Computed values

r²SCAN predicts that La3MgCo8 in P3m1 has a Mg-site V_zz of 0.36 ×10²¹ V/m², a quadrupole asymmetry parameter for magnesium of 0.00, a magnitude of the Mg quadrupole coupling constant of 1.72 MHz and a highest NQR transition frequency for Mg of 0.517 MHz.
r2SCAN+rVV10 shifted to the HSE06 gap predicts that the potassium lutetium phosphide K3LuP2 in No. 72 has a RI (long-wavelength limit) of 2.27, a high-frequency dielectric constant ε_∞ of 5.16, a real refractive index (589 nm) of 2.56, a Δn (long-wavelength limit) of 0.120, a birefringence (λ = 589 nm) of 0.172 and a photon energy hν at the 1 per micron onset of direct absorption of 2.64 eV.